{"formula": "SiH3OCH3* decomposition to CH3O* and SiH3* over the Si-terminated (210) facet of HfSi (lattice parameters ordered b < c < a)", "xc": "r²SCAN+rVV10//rev-vdW-DF2", "remark": "the same calculation in rev-vdW-DF2 missed its lab check", "barrier height from the adsorbed reactant to the transition state [eV]": 0.27, "transition-state level on the energy profile, with the gas-phase reactant as zero [eV]": -1.52}